Computed values

| formula | space group | case | method | remark | E_surf [J/m2] |
|---|---|---|---|---|---|
| SnGeSeTe | R3m | (11-20) surface, 4.2 Å film | r2SCAN | - | 0.19 |
| Cu2CoBr4 | I-42m | (101) surface, 4.9 Å film | HISS | doubtful: it includes the strain energy of another functional's geometry | 0.08 |
| PtAl4Ge | P4/mmm | (101) surface, 6.9 Å film | PBEsol | - | 0.99 |
| Mg₃S₂Se | Immm | (100) slab, 9.3 Å film | HSE12s | doubtful: it includes the strain energy of another functional's geometry | 0.95 |
| In₃Ti₃Sc | P6₃/m | (0001) slab, 11.7 Å film | PBEsol | - | 1.34 |
| LaAg2Sn | P63/mmc | (11-20) surface, 11.9 Å film | HSE12 | doubtful: it includes the strain energy of another functional's geometry | 0.93 |
| AgSrGe₃ | I4mm | (100) slab, 9.1 Å film | PET-OMat-S (machine-learned potential) | - | 0.49 |
| Hf₃MgN | Cmcm | (110) slab, 12.5 Å film | PET-OMAD-S (machine-learned potential) | - | 1.95 |
| In₃PdRh₂Y₃ | P-62m | (10-10) slab, 19.4 Å film | PET-MAD-S 1.6 (machine-learned potential) | - | 1.34 |
| Ni₂PtCo₂ | R-3m | (10-11) slab, 4.4 Å film | r²SCAN+rVV10 | doubtful: it includes the strain energy of another functional's geometry | 2.50 |
| Ga₂Ir₄SrGe₄ | I-42m | (001) slab, 13.4 Å film | r²SCAN+SOC | doubtful: it includes the strain energy of another functional's geometry | 1.73 |
| ε-Ti₂N | P4₂/mnm | (101) slab, 7.7 Å film | r2SCAN | - | 2.74 |
| Cu3In | I4/mmm | (100) surface, 5.7 Å film | HSE06 | doubtful: it includes the strain energy of another functional's geometry | 1.16 |
| TiNb2Mo | Fm-3m | (110) surface, 9.1 Å film | SG4 | doubtful: it includes the strain energy of another functional's geometry | 2.41 |
| Pb₅STe₄ | C2/m | (010) slab, 6.7 Å film | HSE06 | - | 0.44 |
| Cu₅AgNi₂ | Pmm2 | (110) slab, 10.4 Å film | r²SCAN+rVV10 | doubtful: it includes the strain energy of another functional's geometry | 1.83 |